## LaCu3P2 (space group P-3m1, #164)
LDA results
near-Fermi-level density of states (DOS, window half-width ≈ 0.2 eV): 0.103 states/eV per atom

## W2AuAl (space group I4/mmm, #139)
LAK results
near-Fermi-level density of states (DOS, window half-width ≈ 0.2 eV): 0.507 states/eV per atom
average band velocity magnitude at E_F: 5.133 10⁵ m/s

## Ca2VO4 (space group I4/mmm, #139)
r²SCAN results
near-Fermi-level density of states (DOS, window half-width ≈ 0.2 eV): 0.261 states/eV per atom
spin polarization near E_F: 91.87 %
maximum spin magnetic moment on a single atom: 0.962 μ_B

## FeSi2 (iron disilicide) (space group Fm-3m, #225), shear strain of +1.5% between the [110] and [001] directions
r²SCAN results
near-Fermi-level density of states (DOS, window half-width ≈ 0.2 eV): 0.842 states/eV per atom
average band velocity magnitude at E_F: 4.240 10⁵ m/s
strain energy per atom: 0.454 meV atom⁻¹
τ: 0.725 GPa

## MgCd2Sn2O5 (space group Cm, #8), lattice parameters set to MgCd2Zn2O5 values
HSE results
near-Fermi-level density of states (DOS, window half-width ≈ 0.2 eV): 0.058 states/eV per atom

## MnCo7 (space group Fm-3m, #225), at 6 GPa
GGA-PBEsol results
near-Fermi-level density of states (DOS, window half-width ≈ 0.2 eV): 1.448 states/eV per atom
spin polarization near E_F: -13.45 %
maximum spin magnetic moment on a single atom: 1.701 μ_B

## InB3NP3 (space group Pm, #6), at 12 GPa
HSE results
near-Fermi-level density of states (DOS, window half-width ≈ 0.2 eV): 0.154 states/eV per atom

## MgScIr4 (space group F-43m)
optB88-vdW results
near-Fermi-level density of states (DOS, window half-width ≈ 0.2 eV): 0.915 states/eV per atom

## CaCuO2 (space group Cmmm, #65), uniaxial [001] strain of +1.5%, laterally clamped
r²SCAN results
near-Fermi-level density of states (DOS, window half-width ≈ 0.2 eV): 0.272 states/eV per atom
strain energy per atom: 1.591 meV atom⁻¹
σ (uniaxial, tension positive): 2.886 GPa

## WTaCo3Ir (space group R3m)
WC results
near-Fermi-level density of states (DOS, window half-width ≈ 0.2 eV): 1.261 states/eV per atom

## In4Bi (space group P-3m1, #164)
OFR2 results
near-Fermi-level density of states (DOS, window half-width ≈ 0.2 eV): 0.421 states/eV per atom

## Mo3Co2Cu3 (space group P-62m, #189)
MS1 results
near-Fermi-level density of states (DOS, window half-width ≈ 0.2 eV): 0.956 states/eV per atom

## Ti3NbCN3 (space group Amm2, #38)
LAK results
near-Fermi-level density of states (DOS, window half-width ≈ 0.2 eV): 0.339 states/eV per atom

## TiAuAl (space group P63/mmc), -0.75% biaxial strain in the (10-10) plane
GGA-PBEsol results
near-Fermi-level density of states (DOS, window half-width ≈ 0.2 eV): 0.889 states/eV per atom
strain energy per atom: 1.333 meV atom⁻¹
half-trace of the in-plane stress tensor (compression negative): -1.889 GPa

## Hf3Fe (space group P4/mmm, #123)
LAK results
near-Fermi-level density of states (DOS, window half-width ≈ 0.2 eV): 0.932 states/eV per atom
average band velocity magnitude at E_F: 3.168 10⁵ m/s
spin polarization near E_F: -2.77 %
maximum spin magnetic moment on a single atom: 1.578 μ_B

## Sr3CaO (space group Pm-3m)
GGA-PBEsol results
near-Fermi-level density of states (DOS, window half-width ≈ 0.2 eV): 0.596 states/eV per atom
VRH shear modulus G: 11.88 GPa
Hill-averaged Young's modulus: 31.27 GPa
single-crystal elastic constant C11: 32.32 GPa
single-crystal elastic constant C12: 26.38 GPa
single-crystal elastic constant C44: 26.99 GPa

## Ti3Sb (space group Pm-3n, #223)
GGA-PBEsol results
near-Fermi-level density of states (DOS, window half-width ≈ 0.2 eV): 1.626 states/eV per atom

## TiMo2TaSi4 (space group Pmm2, #25), ε_biax = -1.2% in the (100) plane
HSE results
remark: doubtful
near-Fermi-level density of states (DOS, window half-width ≈ 0.2 eV): 0.268 states/eV per atom

## Ti3SeTe5 (space group P3m1, #156), shear strain of +1.5% between the [1-100] and [11-20] directions
mBEEF results
near-Fermi-level density of states (DOS, window half-width ≈ 0.2 eV): 0.402 states/eV per atom

## WRuCu (space group I4mm, #107)
r2SCAN+rVV10 results
near-Fermi-level density of states (DOS, window half-width ≈ 0.2 eV): 0.901 states/eV per atom
average band velocity magnitude at E_F: 2.225 10⁵ m/s

## SrAu4Bi4 (space group I4/m, #87)
LDA results
near-Fermi-level density of states (DOS, window half-width ≈ 0.2 eV): 0.314 states/eV per atom

## Co2IrPd (space group P21/m, #11)
optB88-vdW results
near-Fermi-level density of states (DOS, window half-width ≈ 0.2 eV): 1.288 states/eV per atom
spin polarization near E_F: -19.32 %
maximum spin magnetic moment on a single atom: 1.749 μ_B

## NiAl (space group R-3m)
SCAN results
near-Fermi-level density of states (DOS, window half-width ≈ 0.2 eV): 0.389 states/eV per atom
average band velocity magnitude at E_F: 6.490 10⁵ m/s

## InGa2B2Bi5 (space group R3m), +3.6% biaxial strain in the (0001) plane
vdW-DF results
near-Fermi-level density of states (DOS, window half-width ≈ 0.2 eV): 0.195 states/eV per atom